Computed values

loss of one I atom from adsorbed CH3CH2I to the Mo(110) surface, leaving C2H5* and I*, at a CH2CHCH2 precoverage of 2.7 per nm², periodic surface cell of 1.12 square nanometres by rev-vdW-DF2 → C-I distance in the transition state (breaking bond) 2.83 Å, magnitude of the transition state's imaginary frequency (rigid slab) 140 cm-1, net Bader charge on the adsorbate in the transition state -0.47 e, zero-point correction to the forward barrier -0.05 eV
CH3CH2I* → C2H5* + I* on Cp-precovered Ir(111) (1.9 Cp/nm²), periodic surface cell of 1.61 square nanometres by rev-vdW-DF2 (remark: the layer has a lower arrangement that the search missed; further bonds break past the saddle) → C-I distance in the transition state (breaking bond) 2.60 Å, magnitude of the transition state's imaginary frequency (rigid slab) 82 cm-1, net Bader charge on the adsorbate in the transition state 0.08 e, zero-point correction to the forward barrier -0.12 eV